YFeCo3B (#191) by DFT-r2SCAN → volume magnetization μ_0M 0.00 T, magnitude of the spin polarization at the Fermi level 0.00 %, E(lowest non-FM order) − E(FM) -8 meV per magnetic atom [experiment: saturation moment per atom 0.717 μB]
Cu2CoSnS4 (#121) by DFT-r2SCAN → volume magnetization μ_0M 0.00 T, E(lowest non-FM order) − E(FM) -27 meV per magnetic atom